o-hafnium dioxide [Pca21], (C_{O}–H_{i}) defect complex, charge 0, spin 1/2, on the O site with 3 Hf at a mean 2.10 Å, about C1 symmetry, nucleus: O with 3 Hf at 2.04 to 2.19 Å, 2.62 Å from the atom with the most spin
functional: r²SCAN on HSE06 geometries
remark: this charge is never the stable one; the electron may be partly the host's own; in a test radical the isotropic part was over 25% off the all-electron value
¹⁷O hyperfine coupling (A_xx + A_yy + A_zz)/3: -24.0 MHz
anisotropic ¹⁷O hyperfine coupling constant b (A∥ = a + 2b): -9.77 MHz

Ge(100)-(2×1) with 0.5 ML SH and 0.5 ML H, one of each per dimer, every SH on the same side of the dimer row, reaction S-H* + AlMe3 → S-AlMe2* + CH4 (first ligand exchange), periodic surface cell, 1.28 nm²
functional: transition-state theory on r²SCAN+rVV10
remark: this method missed its lab check on barriers
log10(k/s⁻¹) from the adsorbed state at 300 °C: 8.4
log10(k/s⁻¹) from the adsorbed state at 400 °C: 9.1

a Ga vacancy near the interface of Al2O3 on In0.5Ga0.5As(110), 1.0 Å into the In0.5Ga0.5As from interface 1, the upper (110) face of In0.5Ga0.5As against Al2O3, at a site bonded to 3 As + 1 O
functional: hybrid DFT (HSE06)
remark: one site in one model; the defect moves or rebonds away from this site; includes a wider rearrangement of the stack; not converged with the cell's size; this method missed its lab check; includes rebonding
mass-weighted displacement ΔQ between charge states +1 and -1: 38.7 amu^½ Å

SiO2 on the polar faces of 4H-SiC, Si atom (bonded to 3 C at 1.90 to 1.96 Å and 1 Si at 2.49 Å; 1.9 Å from the defect's centre; 6.4 Å into the 4H-SiC from the interface at the C face (000-1) of 4H-SiC) at a C vacancy (charge -2; 6.4 Å into the 4H-SiC from the interface at the Si face (0001) of 4H-SiC) in a stack
functional: PBEsol ΔSCF on HSE06 geometries
remark: atoms' shifts narrowly missed their lab check; one small model of the interface; the frozen core made Si's shifts 12% too large in test molecules
Si 2p core-level shift relative to the same atom in the defect-free structure: -1.60 eV
initial-state contribution to the Si 2p core-level shift relative to the same atom without the defect: -1.24 eV
contribution of final-state screening to the silicon 2p XPS shift compared with the same atom without the defect: -0.36 eV

indium gallium zinc oxide [P2/m], (Si_{Ga}–v_{In}) defect complex, cation-ordered, 6-fold O-coordinated In site at a mean 2.19 Å, total moment 1 μB (charge +1) and 2 μB (charge 0), metastable at charges +1 and 0
functional: DD-r²SCAN
remark: the same atoms are lower as another defect; may be a broken-symmetry spin state; one charge is never the lowest (negative U); from an extrapolated curve; such values missed their lab check
E_rel (q = +1, from the q = 0 geometry): 0.78 eV
mean number of phonons emitted (Huang–Rhys factor) on relaxing in charge state +1 from the charge 0 geometry: 28

H interstitial in amorphous In-Al-Zn-O (In:Al:Zn = 3:1:2), simulation cell of 154 atoms, sample ID 1
functional: DD-PBE0 + transition-state theory with r²SCAN prefactors
remark: a learned potential made the glass; the activation energy is too high, to judge by measurements on In-Ga-Zn oxides
log D (base 10, D in cm²/s) for the +1 charge state at 100 °C: -18.5
log D (base 10, D in cm²/s) for the +1 charge state at 200 °C: -14.9
log D (base 10, D in cm²/s) for the +1 charge state at 300 °C: -12.5
log D (base 10, D in cm²/s) for the +1 charge state at 400 °C: -10.8

Si(100)-(2×1), with one H on each dimer atom, C atom (in C5H5Mn; bonded to H, 2 C and Mn; one of 5 alike) of the adsorbed product of the step Si-H* + MnCp2 → Si-Mn(C5H5)* + CpH, coverage 0.85 per nm²
functional: PBEsol ΔSCF on r²SCAN+rVV10 geometries
remark: not checked against measurements; the product may have lower forms
C 1s core-level shift with respect to C bound to 4 H atoms in gaseous CH4: -1.10 eV

polar orthorhombic Hf0.5Zr0.5O2 (space group Pca2_1) with 9.38% of the cations replaced by Y and 9.38% by V, cell relaxed to zero stress, single Hf13Zr13Y3V3O64 SQS, all units switched together via the tetragonal structure
functional: r²SCAN+rVV10
remark: this method missed its lab check; the polar phase is strongly distorted; real films switch at far lower fields
forward-switching intrinsic E_c, from the steepest gradient of the energy–polarization path: 17.5 MV/cm
backward intrinsic coercive field (maximum-slope estimate from the switching path): 11.6 MV/cm

ligand-exchange pathway from ScBr3 + Al(C2H5)3 to Sc(C2H5)Br2 + Al(C2H5)2Br in the gas phase
functional: collision-limit rate theory on CCSD(T)//ωB97X-D3(BJ)
remark: not checked against measurements; no saddle was found, and the real rate may be far lower; the pair may be trapped as a complex
decadic logarithm of an upper limit on the reaction rate constant in cm³ per molecule per second at 100 °C in the high-pressure limit: -11.4
decadic logarithm of an upper limit on the reaction rate constant in cm³ per molecule per second at 200 °C in the high-pressure limit: -10.8
decadic logarithm of an upper limit on the reaction rate constant in cm³ per molecule per second at 300 °C in the high-pressure limit: -10.4
decadic logarithm of an upper limit on the reaction rate constant in cm³ per molecule per second at 400 °C in the high-pressure limit: -10.1

rutile TiO2 [P42/mnm], Ru on Ti's site, charge +1, spin 3/2, about D2h symmetry, nucleus: O with 1 Ru at 1.96 Å and 2 Ti at 1.99 Å, 1.96 Å from the atom with the most spin, mean of 2 alike
functional: r²SCAN on HSE06 geometries
remark: in a test radical the isotropic part was over 25% off the all-electron value
¹⁷O hyperfine coupling (A_xx + A_yy + A_zz)/3: -2.80 MHz
anisotropic ¹⁷O hyperfine coupling constant b (A∥ = a + 2b): 2.59 MHz

freestanding (111)-oriented ZrO2 thin film 6 cation layers thick, cut from the ferroelectric orthorhombic Pca2_1 phase, P_s ∥ c, OH⁻-covered positive face and H⁺-covered negative face (1 each), 2 Gd on Zr and 1 V_O per 46 Å² cell, dopants in the surface cation layer under the OH⁻
functional: r²SCAN+rVV10
remark: not checked against measurements; includes a lasting rearrangement of the host; sensitive to the arrangement of H; the k-mesh can miss a band edge; 4f levels left out
ionization potential (IP) on the positive-polarization side: 5.95 eV
ionization energy of the negative polar surface: 6.31 eV
electron affinity (EA) on the face with positive polarisation charge: 1.66 eV
P− surface electron affinity: 2.02 eV
theoretical band-gap energy (counting any surface states): 4.3 eV

aluminium arsenide [F-43m], under [110] uniaxial compressive stress
functional: DFT (r2SCAN)
remark: not checked against measurements; approximate; only a few wavevectors were tested
true stress at the onset of the first instability (elastic): 20.9 GPa
compressive strain (L_0 − L)/L_0 at the first loss of stability: 13.0 %

solid Cr(C10H9)2 (C10H9 has SMILES Cc1ccc2cccc[c-]12), crystalline molecular solid, P21/c symmetry, primitive-cell Z = 4
functional: rev-vdW-DF2
⟨Cr–C⟩: 2.162 Å
shortest intermolecular C···H distance: 2.61 Å
min. intermol. H-H dist.: 2.15 Å
min. intermol. C-C dist.: 3.54 Å
shortest intermolecular Cr···C distance: 4.29 Å

shorted TiN/KNbO3/TiN ferroelectric capacitor (tetragonal P4mm film, all layers (001)-oriented), 16 cation planes thick, ending in NbO2 below and KO above, rock-salt TiN strained to fit the film, started as one domain, polarized toward the top interface, polarity named as it started
functional: RPBE on r²SCAN+rVV10 geometries
remark: the same calculation in HSE06 missed its lab check; the electrode is strained by up to 6.0%; the film split into two opposed domains, so its polarization and field are only means; carriers spilled into the film in r2SCAN+rVV10, so barriers and fields reflect a pinned band edge, not the interface; rough, as the potential in the film isn't linear
electron SBH at the interface on the tail side of the polarization vector: -0.33 eV
electron barrier Φ_e at the interface with positive bound polarization charge: -0.64 eV
E_F − E_V at the interface that the polarisation points away from: 1.91 eV
hole Schottky barrier height with polarization pointing toward the interface: 2.22 eV

perovskite SrTiO3 with 1 Ca for Sr and 1 Hf for Ti in 8 formula units, one quasi-random cell, stress-free, space group P1
functional: r²SCAN+rVV10
remark: not checked against measurements
relative contribution of O orbitals to the VB edge: 0.98
relative contribution of Ti orbitals to the CB edge: 0.92
relative contribution of O orbitals to the CB edge: 0.05

bare (0001)-oriented β-Si3N4 surface, surface Si atom (bonded to 4 N; 0.5 Å below the adsorbate-free surface's top heavy atom) beside reacted CHF3 (split into CHF (on N) and 2 × F (on Si)), at a coverage of 0.67/nm²
functional: r²SCAN on r²SCAN+rVV10 geometries
remark: the surface is metastable, as it has a lower form; other products may be lower
atoms-in-molecules (AIM) charge on Si in the ground state: 2.90 e

thermal ALD of Ir on Ir(111) from IrH(CO)4, then CH3CH(CH3)OH, doses: 10 Pa for 2 s then 100 Pa for 10 s, with 5 s purges
functional: a mean-field microkinetic model on rev-vdW-DF2 (worse than guessing on published processes)
remark: this model missed its lab check; the model has no sink for the precursor's carbon, so any that stays limits growth; unlimited, CVD-like growth from an endless supply of gas
net number of Ir atoms deposited per unit area per cycle at 100 °C: 4.5 atoms/nm²

aqueous-phase reaction Ce(C2H5O7P2)(H2O)6 → Ce(C2H4O7P2)(H2O)4⁻ + 2 H2O + H⁺, ligand, in any protonation state: 1-hydroxyethane-1,1-diphosphonate
functional: PBE0-D3(BJ)/SMD//B3LYP-D4 with no outer waters and a literature proton hydration energy
remark: the same calculation in ωB97M-V/SMD missed its lab check; the method's mean absolute error on like measurements is 4.1 log units
pKa (25 °C): 11.3

a 3-atom Rh cluster on bare monoclinic WO3(001), lowest heaped or upright form
functional: r²SCAN+rVV10
remark: an atom lies within the surface
minimum Rh–Rh distance within the cluster: 2.48 Å
nearest-neighbour distance to surface O: 1.90 Å
q_B(cluster): 1.41 e
sum of the Hirshfeld spin moments of the cluster atoms: 0.9 μB
cluster/support interaction energy with the isolated cluster kept at its adsorbed geometry (positive for attraction): 4.29 eV

amorphous ternary oxide containing gallium and zinc in a mole ratio of 1 to 2, Ga atom (neighbours O at 1.79, 1.80, 1.85 and 1.87 Å; nearest metal Zn at 3.21 Å; 2.52 Å from the defect) at interstitial H (charge +1; as a hydroxyl; nearest metals Zn at 2.5 Å, Ga at 2.5 Å, Zn at 2.6 Å, Zn at 2.9 Å and Zn at 3.1 Å)
functional: DFT (r2SCAN)
remark: such values missed their lab check; a learned potential made the glass
C_Q (e²qQ/h) of ⁷¹Ga: -11.8 MHz
EFG asymmetry parameter η: 0.87

wurtzite aluminium nitride [P63mc], (Si_{Al}–Ti_{Al}) defect complex, charge -1, spin 3/2, about C1 symmetry, nucleus: Al with 4 N at 1.85 to 1.91 Å, 5.24 Å from the atom with the most spin
functional: r²SCAN on HSE06 geometries
remark: the isotropic part lacks core polarization
isotropic component of the aluminum-27 hyperfine interaction: 18.9 MHz
axial part b of the aluminum-27 hyperfine interaction (A∥ = A_iso + 2b): 0.84 MHz

carbon interstitial close to the amorphous Al2O3/amorphous InGaZn4O7 interface, 3.5 Å into the amorphous InGaZn4O7 from interface 2, bonded to 3 O at charge +4, bonded to 1 In + 2 O at charge +2
functional: hybrid DFT (HSE06)
remark: one site in one model
integrated spin density in charge state +4: 0.00 μB
length of the shortest bond formed by the C atom, with O, charge state +4: 1.256 Å
IAO charge of the C atom, charge state +4: 0.70 e

the aqueous cleavage of the B-N bond of B(NH2)2-NHB(NH2)2 (a cluster model of boron nitride) by acid hydrolysis with H3O⁺, 3 further explicit waters, etchant at 1 mol/L, associative path
functional: r²SCAN-D4/SMD//B3LYP-D4
remark: this method missed its lab check
Gibbs free energy change for forming the third intermediate (adduct) from the isolated reactants at 25 °C: -67.2 kJ/mol
relative Gibbs energy of intermediate 4 (adduct, 25 °C, separated reactants taken as zero): -33.0 kJ/mol
ΔG of the fifth intermediate (adduct) vs. separated reactants at 25 °C: -49.4 kJ/mol
Gibbs energy ΔG of transition state 6 (boron–nitrogen bond cleavage) at 25 °C referenced to the reactants at infinite separation: -20.6 kJ/mol
G_rel of the product complex (25 °C, reference: infinitely separated reactants): -48.2 kJ/mol

Ga-vacancy defect near the interface of a pseudomorphically strained Al0.25Ga0.75N epilayer on GaN(0001), GaN (000-1) N-face against Al0.25Ga0.75N, interface 2, 6.1 Å into Al0.25Ga0.75N, site bonded to 4 N
functional: HISS
remark: one site in one model; the defect moves or rebonds away from this site; includes a wider rearrangement of the stack; not converged with the cell's size; the same calculation in HSE06 missed its lab check
Hubbard U of the defect level, U_eff, with q = +3 as the middle charge state: 0.88 eV

the reaction SiHCl3* → SiCl3* + H* on Si-terminated tetragonal WSi2(112) precovered with 14.5 Si per nm², 1.24 nm² cell
functional: rev-vdW-DF2
remark: the search may have missed a lower arrangement of the layer
breaking Si-H bond distance at the TS: 1.53 Å
absolute value of the transition-state imaginary frequency, frozen slab: 121 cm-1
total net Bader charge of the adsorbed species in the TS geometry: -0.23 e
ZPE(TS) − ZPE(reactant state): -0.05 eV

amorphous ternary oxide containing indium and gallium in a mole ratio of 1 to 2, O atom (bonded to 2 In and 1 Ga; to 1 In and 2 Ga without the defect; 2.45 Å from the defect) at interstitial H (charge -1; as a hydroxyl; nearest metals Ga at 2.3 Å, Ga at 2.4 Å, Ga at 2.6 Å, Ga at 3.0 Å and In at 3.3 Å)
functional: HSE06 on r²SCAN geometries
remark: such values missed their lab check; a learned potential made the glass; metals trap two of the electrons, and in HSE06 such forms are almost never as stable as charge +1
C_Q(¹⁷O): -5.08 MHz

cubic indium sesquioxide, Os_{In} center, charge +1, spin 1, on the In site with 6 O at a mean 2.18 Å, about Ci symmetry, nucleus: In with 6 O at 2.11 to 2.22 Å, 3.83 Å from the atom with the most spin, mean of 2 alike
functional: PBEsol on HSE06 geometries
remark: rough, as it's sensitive to the k-mesh; the isotropic part lacks core polarization
indium-115 isotropic HFC constant: 30.6 MHz
axial component of the ¹¹⁵In hyperfine tensor, (A∥ − a_iso)/2: 1.61 MHz

amorphous In-Ga oxide (In:Ga = 2:1), O atom (bonded to 1 In and 2 Ga; 2.58 Å from the defect) at an O vacancy holding one H (charge +1; as H on metal; the missing O was bonded to 2 In and 2 Ga; nearest metals In at 1.9 Å, Ga at 2.0 Å, In at 2.1 Å, Ga at 2.9 Å and Ga at 3.6 Å)
functional: DFT (r2SCAN)
remark: such values missed their lab check; a learned potential made the glass; includes a lasting rearrangement of the glass
C_Q(¹⁷O): 5.38 MHz
EFG asymmetry parameter η: 0.31

free-standing GeO2 in the rutile structure (P42/mnm, (110) slab, thickness = 6 cation layers), Y-doped on Ge sites in a 2×1 cell, 2 Y and 1 O vacancy per 36 Å² cell, bare, dopants in the middle layers
functional: r²SCAN+rVV10
remark: not checked against measurements
⟨ECoN⟩ of Y: 6.8
average nearest-neighbor bond length of Y: 2.323 Å
average Bader charge of Y: 2.30 e
distance between the two closest Y atoms: 4.47 Å
d_min(Y–V_O): 1.32 Å
mean change in the vectors of bonds distant from the dopant sites: 0.06 Å

Mg_2 on the (101) face of α-cristobalite SiO2, single silanol number 4.9 OH/nm², lowest-energy structure found, unreacted with the surface
functional: DFT-PBEsol
remark: the same calculation in r2SCAN+rVV10 missed its lab check
average adatom–adatom binding energy per atom of the cluster, isolated-adatom reference (positive = attractive): 0.07 eV
adatom detachment energy (one atom, final state an isolated adatom): 0.14 eV
energy per atom relative to the bulk metal: 1.46 eV
E_b = (E_slab + n E_atom − E_cluster/slab)/n: 0.26 eV

amorphous ternary oxide containing indium and gallium in a mole ratio of 1 to 5, Ga atom (bonded to 5 O; 3.55 Å from the defect) at an O vacancy holding one H (charge -1; as H on metal; the missing O was bonded to 3 Ga; nearest metals Ga at 1.4 Å, Ga at 1.9 Å, Ga at 2.0 Å, Ga at 3.2 Å and Ga at 3.5 Å)
functional: LAK on r²SCAN geometries
remark: such values missed their lab check; a learned potential made the glass; metals trap two of the electrons, and in HSE06 such forms are almost never as stable as charge +1
C_Q (e²qQ/h) of ⁷¹Ga: -22.5 MHz

RhH(PF3)4 adsorbed on CO-precovered Rh(111) with 5.7 CO per nm², cell cross-section 1.57 nm^2
functional: optB88-vdW//rev-vdW-DF2
remark: the same calculation in rev-vdW-DF2 missed its lab check on clean surfaces
adsorption energy, with more negative values meaning stronger binding: -1.36 eV